FHo4Na5O16Si4 (I-4) / r²SCAN / elastic constant (C16): -7.8 GPa
In2Rh3Y (P-3m1) / r²SCAN / elastic constant (C11): 242 GPa / elastic constant (C12): 109 GPa / elastic constant (C13): 100 GPa / elastic constant (C33): 245 GPa / elastic constant (C44): 53.2 GPa / elastic constant (C14): 12.6 GPa
C2CuMn4Zn (P-6m2) / r²SCAN / site moments (Cu): 0.12 μB / site moments (Zn): -0.10 μB / site moments (C): -0.28 μB
Mg6NiSn (P4_2cm) / r²SCAN / volume: 21 Å³ per atom
AsF3O (P1) / HSE06 / computed least direct gap: 5.90 eV / computed band gap with spin-orbit coupling: 5.90 eV
KP2SbSe6 (P2_1) / r²SCAN+rVV10 / hole mass (at 3° from [10−1]): 1.5 m_e / hole mass (at 18° from [101]): 3.3 m_e / hole mass (along b): 3.8 m_e
Au3Ba8In2 (Cmmm) / r²SCAN / interband ε2 (0.5 eV): 48 / interband ε2 (0.75 eV): 30 / interband ε2 (1 eV): 21 / interband ε2 (1.25 eV): 16 / interband ε2 (1.5 eV): 11 / interband ε2 (2 eV): 5.8
Ni-MOF-74 (C8H2Ni2O6) / r²SCAN+rVV10 / formation energy: -0.6 eV per atom
InK3Pb8Rb2 (R-3m) / HSE06 / computed least direct gap: 0.34 eV / computed band gap with spin-orbit coupling: 0.43 eV / computed least direct gap with spin-orbit coupling: 0.45 eV
Bi3K3S8Zr (R-3m) / r²SCAN + SOC / valence spin splitting: 0.00 meV / valence spin splitting coefficient α: 0.00 eV Å / conduction spin splitting: 0.00 meV / conduction spin splitting coefficient α: 0.00 eV Å
Ag2BaSe2 (I4_1/amd) / HSE06 / computed least direct gap: 2.83 eV / computed band gap with spin-orbit coupling: 2.72 eV
TiTa3 (Fm-3m) / r²SCAN / net magnetic moment: 0.3 μB per atom
Ca2CuZn4Ga3 (P-4m2) / r²SCAN / colour CIELAB (L*): 81 / colour CIELAB (a*): 0.00 / colour CIELAB (b*): 5 / colour CIELAB (C*): 5
Fe2MnPd6 (C2/m) / r²SCAN / net magnetic moment: 1.4 μB per atom
InRu2Sc (P4/mmm) / r²SCAN / permittivity at 633 nm (ε1): 3.7 / permittivity at 633 nm (ε2): 10
BCuZr (Cmcm) / r²SCAN / volume: 13 Å³ per atom